When SnC [P63mc] (at 8 GPa) is calculated with DFT-PBEsol, the unit-cell parameter a is 3.495 Å, the lattice parameter c is 11.43 Å, the density is 7.184 g/cm³, the average nearest-neighbor distance is 2.140 Å, the minimum first-shell distance around C is 2.139 Å and the longest C bond length in the first coordination shell is 2.146 Å.
We ran DFT-PBEsol on Ag3Cu3SnSb [Pmm2] and found that its unit-cell parameter a is 4.458 Å, its cell length b is 5.793 Å, its lattice parameter c is 5.075 Å, its density is 9.562 g/cm³, its average nearest-neighbor distance is 2.752 Å and its minimum first-shell distance around Ag is 2.743 Å.